First-principles data

Cs2 Cu1 S4 V1 (No. 70) / r2SCAN+rVV10 with independent particles and HSE06's gap, where absorption reaches 1 per μm (remark: by direct transitions alone, 0.37 eV above the indirect gap) / absorption onset (α = 1 μm⁻¹) 2.66 eV
Ca1 S2 Sn1 (No. 129) / r2SCAN with independent particles and vdW-DF3-opt2's gap, where absorption reaches 1 per μm (remark: by direct transitions alone, 0.02 eV above the indirect gap) / absorption onset (α = 1 μm⁻¹) 0.46 eV
B2S3 (P-6c2) / r2SCAN+rVV10 with independent particles and HSE06's gap, where absorption reaches 1 per μm / absorption onset (α = 1 μm⁻¹) 2.78 eV
Ge1 I3 Rb1 (No. 161) / r2SCAN+rVV10 with independent particles and r2SCAN+rVV10's gap, where absorption reaches 1 per μm / absorption onset (α = 1 μm⁻¹) 1.15 eV
tetragonal CsAuI$_{3}$ perovskite (No. 139) / r2SCAN+rVV10 with independent particles and HSE06's gap, where absorption reaches 1 per μm (remark: by direct transitions alone, 0.03 eV above the indirect gap) / absorption onset (α = 1 μm⁻¹) 0.80 eV
cubic perovskite AgMgF3 (Pm-3m) / r2SCAN with independent particles and HSE06's gap, where absorption reaches 1 per μm (remark: by direct transitions alone, 0.95 eV above the indirect gap) / absorption onset (α = 1 μm⁻¹) 5.19 eV
C1 Cu1 Na1 O3 (No. 62) / r2SCAN+rVV10 with independent particles and HSE06's gap, where absorption reaches 1 per μm (remark: 0.39 eV above the gap) / absorption onset (α = 1 μm⁻¹) 3.57 eV
Rb1 Sb1 Zn1 (No. 194) / r2SCAN+rVV10 with independent particles and HSE06's gap, where absorption reaches 1 per μm / absorption onset (α = 1 μm⁻¹) 1.29 eV
Hg1 Nb1 O3 (No. 98) / r2SCAN with independent particles and HSE06's gap, where absorption reaches 1 per μm / absorption onset (α = 1 μm⁻¹) 3.96 eV
As5 Li11 Si6 Te22 (No. 5), gap: HSE06, wavelength: 589, thickness: 30 / r2SCAN+rVV10 with independent particles and HSE06's gap, where absorption reaches 1 per μm (remark: by direct transitions alone, 0.23 eV above the indirect gap) / absorption onset (α = 1 μm⁻¹) 1.65 eV
Ca1 Na5 Sb1 Sn1 (No. 160) / r2SCAN+rVV10 with independent particles and r2SCAN+rVV10's gap, where absorption reaches 1 per μm (remark: by direct transitions alone, 0.26 eV above the indirect gap) / absorption onset (α = 1 μm⁻¹) 0.76 eV
rutile (TiO$_{2}$) / r2SCAN with independent particles and HSE06's gap, where absorption reaches 1 per μm / absorption onset (α = 1 μm⁻¹) 3.89 eV
Ba2 Hf1 S4 (No. 139) / r2SCAN+rVV10 with independent particles and HSE06's gap, where absorption reaches 1 per μm (remark: by direct transitions alone, 0.28 eV above the indirect gap) / absorption onset (α = 1 μm⁻¹) 1.91 eV
Cl3 I1 K2 (No. 166), gap: HSE06, wavelength: 589, thickness: 500 / PBE with independent particles and HSE06's gap, where absorption reaches 1 per μm / absorption onset (α = 1 μm⁻¹) 4.57 eV
BaZnAsH (P3m1) / r2SCAN with independent particles and r2SCAN's gap, where absorption reaches 1 per μm (remark: by direct transitions alone, 0.19 eV above the indirect gap) / absorption onset (α = 1 μm⁻¹) 1.61 eV
3R-MoS$_{2}$ (No. 160) / r2SCAN+D4 with independent particles and r2SCAN+D4's gap, where absorption reaches 1 per μm (remark: by direct transitions alone, 0.75 eV above the indirect gap) / absorption onset (α = 1 μm⁻¹) 1.79 eV
I6 K2 Pt1 (No. 87) / r2SCAN+rVV10 with independent particles and r2SCAN+rVV10's gap, where absorption reaches 1 per μm (remark: by direct transitions alone, 0.13 eV above the indirect gap) / absorption onset (α = 1 μm⁻¹) 1.16 eV
P4 S5 (No. 11) / r2SCAN+rVV10 with independent particles and HSE06's gap, where absorption reaches 1 per μm / absorption onset (α = 1 μm⁻¹) 3.19 eV
Ca1 Nb2 Se6 W1 (No. 189), gap: own, wavelength: 589, thickness: 500 / r2SCAN with independent particles and r2SCAN's gap, where absorption reaches 1 per μm (remark: by direct transitions alone, 0.18 eV above the indirect gap) / absorption onset (α = 1 μm⁻¹) 1.28 eV
O2 Rb2 Zn1 (No. 139) / r2SCAN+rVV10 with independent particles and HSE06's gap, where absorption reaches 1 per μm (remark: 0.92 eV above the gap) / absorption onset (α = 1 μm⁻¹) 4.36 eV
Ba1 F4 Sn1 (No. 129) / r2SCAN with independent particles and HSE06's gap, where absorption reaches 1 per μm (remark: by direct transitions alone, 0.04 eV above the indirect gap) / absorption onset (α = 1 μm⁻¹) 4.62 eV
I1 Ra1 Te1 (No. 100) / r2SCAN+rVV10 with independent particles and HSE06's gap, where absorption reaches 1 per μm (remark: by direct transitions alone, 0.06 eV above the indirect gap) / absorption onset (α = 1 μm⁻¹) 1.50 eV
Ge2 Li1 N3 (No. 44) / r2SCAN+rVV10 with independent particles and HSE06's gap, where absorption reaches 1 per μm (remark: by direct transitions alone, 0.30 eV above the indirect gap) / absorption onset (α = 1 μm⁻¹) 3.51 eV
As2 S1 Sn1 (No. 31), gap: HSE06, wavelength: 589, thickness: 500 / r2SCAN+rVV10 with independent particles and HSE06's gap, where absorption reaches 1 per μm (remark: by direct transitions alone, 0.21 eV above the indirect gap) / absorption onset (α = 1 μm⁻¹) 1.06 eV
Sr3B2Se6 (R-3c) / r2SCAN+rVV10 with independent particles and HSE06's gap, where absorption reaches 1 per μm (remark: by direct transitions alone, 0.27 eV above the indirect gap) / absorption onset (α = 1 μm⁻¹) 3.26 eV
Ca2 Mg6 N6 Sr1 (No. 162) / r2SCAN with independent particles and HSE06's gap, where absorption reaches 1 per μm / absorption onset (α = 1 μm⁻¹) 3.15 eV
In2 N1 O2 P1 (No. 36) / r2SCAN with independent particles and HSE06's gap, where absorption reaches 1 per μm (remark: 0.46 eV above the gap) / absorption onset (α = 1 μm⁻¹) 1.71 eV
Br3 Cs1 Ge1 (No. 38) / r2SCAN+rVV10 with independent particles and r2SCAN+rVV10's gap, where absorption reaches 1 per μm / absorption onset (α = 1 μm⁻¹) 1.10 eV
Be1 K2 Na2 P2 (No. 166) / an independent-particle absorption spectrum (r2SCAN+rVV10, shifted to HSE06's gap) / absorption onset (α = 1 μm⁻¹) 2.26 eV / high-frequency dielectric constant ε$_{∞}$ in the independent-particle approximation 4.84 / polarization-dependent absorption edge shift 0.64 eV / theoretical offset of the absorption edge above E$_{g}$ 0.62 eV
Hg7 O36 Sr5 Ti12 (No. 2) / r2SCAN with independent particles and HSE06's gap, where absorption reaches 1 per μm / absorption onset (α = 1 μm⁻¹) 3.36 eV
PdSe6Br2 (P-1) / an independent-particle absorption spectrum (r2SCAN, shifted to HSE06's gap) / absorption onset (α = 1 μm⁻¹) 1.85 eV / high-frequency dielectric constant ε$_{∞}$ in the independent-particle approximation 8.63 / polarization-dependent absorption edge shift 0.26 eV / theoretical offset of the absorption edge above E$_{g}$ 0.36 eV
Ir2 Sn2 Ti2 Zn1 (No. 122) / an independent-particle absorption spectrum (r2SCAN, shifted to HSE06's gap) (remark: by direct transitions alone, 0.13 eV above the indirect gap) / absorption onset (α = 1 μm⁻¹) 1.36 eV